Compound & Theory & Remark & σ(min. single-hop E$_{a}$) over void-adjacent sites (O$_{2}$ migration, q = 0) [eV] \\
\hline
(O$_{2}$)_i in a-GaZnO (Ga:Zn = 1:2) & DD-PBE0 & a learned potential made the glass; not checked against measurements; it may sooner change its charge at most sites; a lower hop is often missed; one hop doesn't show how mobile it is; the sites that gave a value needn't be typical & 0.73 \\